Compound	Symmetry	System	Theory	Remark	Result
wurtzite zinc oxide	P6_3mc	manganese replacing zinc (MnZn), charge +1, spin 2, about Cs symmetry, nucleus: Zn with 4 O at 1.96 to 2.02 Å, 3.27 Å from the atom with the most spin, mean of 2 alike	r2SCAN on HSE06 geometries	the isotropic part lacks core polarization	isotropic hyperfine coupling constant of ⁶⁷Zn 1.56 MHz; axial hyperfine parameter b(⁶⁷Zn) (where A∥ = a + 2b) 0.14 MHz
gas-phase formation of IrH(acac)(CH3)(CO) from Ir(acac)(CO) and CH4 via oxidative addition	-	acac: acetylacetonate	ωB97M-V//ωB97X-D3(BJ)	this method missed its lab check on transition metals' reaction enthalpies	enthalpy change from reactants to products at 298 K -117.1 kJ/mol; ΔG_rxn (100 °C, 1 bar) -67.4 kJ/mol; ΔG_rxn (200 °C, 1 bar) -54.0 kJ/mol; ΔG_rxn (300 °C, 1 bar) -40.8 kJ/mol; ΔG_rxn (400 °C, 1 bar) -27.8 kJ/mol
reaction Al(N(CH3)2)(Me-amd)* → Al(N(CH3)2)* + Me-amd* on Al-terminated RuAl(100)	-	Me-amd: N,N'-dimethylacetamidinate	RPBE//rev-vdW-DF2	this method puts whole depositions too far uphill	ΔE_r (each adsorbed species calculated separately) -0.60 eV
Si0.5Ge0.5(001) channel strained to Si with HfO2/SiO2 as gate dielectric	-	Si atom (bonded to 4 Si at 2.36 to 2.37 Å; 6.0 Å into the Si0.5Ge0.5 from the Si0.5Ge0.5/SiO2 interface at the channel's lower face) in a stack	PBEsol ΔSCF on HSE06 geometries	atoms' shifts narrowly missed their lab check; one small model of the interface; the alloy is an ordered stand-in; the frozen core made Si's shifts 12% too large in test molecules	Si 2p BE shift (reference: mean peak position inside the Si0.5Ge0.5) 0.02 eV; initial-state ΔBE(Si 2p) vs. mean line in the Si0.5Ge0.5 interior -0.06 eV; final-state contribution to the Si 2p core-level shift relative to the mean line inside the Si0.5Ge0.5 0.08 eV